1. initially bare Cu(111), then modified (added N: 18.2 per nm²), recoil ejection of N from the surface, kick along the outward normal to the N atom, which has 4 N-Cu bonds to the surface and is outermost, 0.66 nm² cell at 0 K, one trajectory after a recoil of 6.513 eV: r²SCAN molecular dynamics outward normal displacement of N at t = 76.19 fs 3.52 Å